Calculated properties

* [NbO(NH2OH)(OH)3(H2O)] in water, distorted octahedral, singlet, ligand bound by 1 O on N, protonated at amine N; ligand, in any protonation state: hydroxylamine: B3LYP-D4/C-PCM with no outer waters bond length from Nb to the ligand's O on N 2.153 Å, bond distance between niobium and the oxo oxygen 1.745 Å, shortest distance from Nb to a coordinated hydroxide oxygen 1.967 Å, longest Nb–O(hydroxide) bond length 2.018 Å, d(Nb–OH2) 2.514 Å